DFT results

At the r²SCAN+rVV10 level, Tl2US3 in P21/m shows a Tl 6s PDOS per atom integrated over occupied states of 1.9, a centre of gravity of the occupied Tl 6s states with respect to the top of the valence band of -4.76 eV, a Tl 6p PDOS per atom integrated over occupied states of 0.9, a U 6d PDOS per atom integrated over occupied states of 2.3, a U 5f PDOS per atom integrated over occupied states of 2.8 and a centre of gravity of the occupied U 5f states with respect to the top of the valence band of -0.93 eV.

According to DFT-r2SCAN, tetragonal SrAm₃V₄O₁₆ (strontium americium vanadium oxide) in P-4m2 has an O 2p PDOS per atom integrated over occupied states of 4.8 and an occupied O 2p band center relative to the Fermi level of -3.47 eV.

At the r²SCAN+rVV10 level, rhombohedral NpOCl in R-3m shows a Cl 3p PDOS per atom integrated over occupied states of 5.3 and a centre of gravity of the occupied Cl 3p states with respect to the top of the valence band of -4.58 eV.

According to DFT-r2SCAN, orthorhombic Ti₃Cu₄Ge₄ (titanium copper germanide) in Immm has a Ge 4p PDOS per atom integrated over occupied states of 3.4 and an occupied Ge 4p band center relative to the Fermi level of -3.91 eV.

According to DFT-r2SCAN, tetragonal Ir₅Y₂GeB₂ in P4/mbm has an Y 4d PDOS per atom integrated over occupied states of 2.2, an occupied Y 4d band center relative to the Fermi level of -3.79 eV, an Ir 5d PDOS per atom integrated over occupied states of 7.9, an occupied Ir 5d band center relative to the Fermi level of -3.45 eV, a Ge 4s PDOS per atom integrated over occupied states of 1.4 and an occupied Ge 4s band center relative to the Fermi level of -9.87 eV.

At the r²SCAN+rVV10 level, monoclinic TlGeCl₂F in P2₁/m shows a Tl 6s PDOS per atom integrated over occupied states of 2.0, a centre of gravity of the occupied Tl 6s states with respect to the top of the valence band of -3.15 eV, a Tl 6p PDOS per atom integrated over occupied states of 0.5, a centre of gravity of the occupied Tl 6p states with respect to the top of the valence band of -2.70 eV, a Ge 4s PDOS per atom integrated over occupied states of 1.7 and a centre of gravity of the occupied Ge 4s states with respect to the top of the valence band of -5.05 eV.

At the r²SCAN+rVV10 level, triclinic C₂H₈NNaO₆P₂ in P-1 shows a C 2p PDOS per atom integrated over occupied states of 3.2, a centre of gravity of the occupied C 2p states with respect to the top of the valence band of -4.08 eV, a P 3p PDOS per atom integrated over occupied states of 1.3, a centre of gravity of the occupied P 3p states with respect to the top of the valence band of -5.01 eV, an O 2p PDOS per atom integrated over occupied states of 5.0 and a centre of gravity of the occupied O 2p states with respect to the top of the valence band of -2.59 eV.

According to DFT-r2SCAN, Rb2IrBr2F4 in I4/mmm has a F 2p PDOS per atom integrated over occupied states of 5.6 and a centre of gravity of the occupied F 2p states with respect to the top of the valence band of -4.62 eV.

According to DFT-r2SCAN, ScCo2Sb in Fm-3m has a Sb 5p PDOS per atom integrated over occupied states of 3.8 and an occupied Sb 5p band center relative to the Fermi level of -4.75 eV.

At the DFT-r2SCAN level, NdFe4B4 in P42/n shows a Nd 5d PDOS per atom integrated over occupied states of 2.2, an occupied Nd 5d band center relative to the Fermi level of -3.54 eV, a Fe 3d PDOS per atom integrated over occupied states of 6.7, an occupied Fe 3d band center relative to the Fermi level of -2.78 eV, a B 2p PDOS per atom integrated over occupied states of 2.6 and an occupied B 2p band center relative to the Fermi level of -4.14 eV.

According to r²SCAN+rVV10, monoclinic C₁₂H₉GdN₂O₈ in Cc has a N 2p PDOS per atom integrated over occupied states of 3.5, a centre of gravity of the occupied N 2p states with respect to the top of the valence band of -4.44 eV, a H 1s PDOS per atom integrated over occupied states of 0.5, a centre of gravity of the occupied H 1s states with respect to the top of the valence band of -6.75 eV, a Gd 5d PDOS per atom integrated over occupied states of 1.2 and a centre of gravity of the occupied Gd 5d states with respect to the top of the valence band of -4.19 eV.

At the DFT-r2SCAN level, garnet-type In₂Ca₃Ge₃O₁₂ shows a Ge 4p PDOS per atom integrated over occupied states of 1.0, a centre of gravity of the occupied Ge 4p states with respect to the top of the valence band of -3.49 eV, an O 2p PDOS per atom integrated over occupied states of 5.1 and a centre of gravity of the occupied O 2p states with respect to the top of the valence band of -1.81 eV.

According to r²SCAN+rVV10, monoclinic Rb₂Pu₂SnSe₆ (rubidium plutonium tin selenide) in C2/m has a Rb 4p PDOS per atom integrated over occupied states of 6.0, an occupied Rb 4p band center relative to the Fermi level of -11.52 eV, a Pu 6d PDOS per atom integrated over occupied states of 2.0, a Pu 5f PDOS per atom integrated over occupied states of 5.3, an occupied Pu 5f band center relative to the Fermi level of -0.81 eV and a Sn 5s PDOS per atom integrated over occupied states of 1.3.

According to DFT-r2SCAN, monoclinic intermetallic La₃Ru₃Zn in P2₁/m has a La 5d PDOS per atom integrated over occupied states of 2.2, an occupied La 5d band center relative to the Fermi level of -2.08 eV, a La 4f PDOS per atom integrated over occupied states of 0.2, an occupied La 4f band center relative to the Fermi level of -1.48 eV, a Ru 4d PDOS per atom integrated over occupied states of 7.4 and an occupied Ru 4d band center relative to the Fermi level of -1.90 eV.

According to DFT-r2SCAN, FeInZrS3 in Cmcm has a S 3p PDOS per atom integrated over occupied states of 4.7 and an occupied S 3p band center relative to the Fermi level of -4.23 eV.

According to r²SCAN+rVV10, trigonal Bi₄GeTe₇ in P-3m1 has a Bi 6s PDOS per atom integrated over occupied states of 2.0, a centre of gravity of the occupied Bi 6s states with respect to the top of the valence band of -10.91 eV, a Bi 6p PDOS per atom integrated over occupied states of 2.6, a Ge 4s PDOS per atom integrated over occupied states of 1.9, a centre of gravity of the occupied Ge 4s states with respect to the top of the valence band of -7.17 eV and a Ge 4p PDOS per atom integrated over occupied states of 2.1.